First-principles data

r²SCAN on HSE06 geometries gives the Si_As–Ga_As pair in cubic gallium arsenide (charge 0, spin 1/2, about C1 symmetry, nucleus: Ga with 1 Ga at 2.39 Å and 3 As at 2.43 to 2.49 Å, 2.39 Å from the atom with the most spin) (remark: sensitive to the k-mesh; rough, as it's sensitive to the k-mesh; the isotropic part lacks core polarization; in a test radical the isotropic part was over 25% off the all-electron value) a ⁶⁹Ga isotropic hyperfine coupling of -48.3 MHz and an axial hyperfine coupling constant b of ⁶⁹Ga (with A∥ = a + 2b) of -1.19 MHz.

DD-PBE0 on HSE06 geometries predicts that the Zn_Ga–Ti_Ga pair in β-gallium(III) oxide (charge +1, spin 1/2, on the Ga site with 4 O at a mean 1.84 Å and the Ga site with 6 O at a mean 2.00 Å, about C1 symmetry, nucleus: Ga with 4 O at 1.82 to 1.87 Å, 3.24 Å from the atom with the most spin) (remark: the isotropic part lacks core polarization) has a ⁶⁹Ga isotropic hyperfine coupling of -24.2 MHz and an axial hyperfine coupling constant b of ⁶⁹Ga (with A∥ = a + 2b) of 0.55 MHz.

PBEsol on HSE06 geometries predicts that the K_Ga defect in α-gallium nitride (charge 0, spin 1, about Cs symmetry, nucleus: Ga with 4 N at 1.93 to 1.94 Å, 1.94 Å from the atom with the most spin, mean of 2 alike) (remark: the isotropic part lacks core polarization) has a ⁶⁹Ga isotropic hyperfine coupling of -34.4 MHz and an axial hyperfine coupling constant b of ⁶⁹Ga (with A∥ = a + 2b) of -0.57 MHz.

PBEsol on HSE06 geometries predicts that the S_P–N_P pair in zinc blende gallium phosphide (charge 0, spin 1/2, about Cs symmetry, nucleus: Ga with 1 N at 2.03 Å and 3 P at 2.37 to 2.40 Å, 3.33 Å from the atom with the most spin) (remark: this charge is never the stable one; the isotropic part lacks core polarization) has a ⁶⁹Ga isotropic hyperfine coupling of 313 MHz and an axial hyperfine coupling constant b of ⁶⁹Ga (with A∥ = a + 2b) of 6.74 MHz.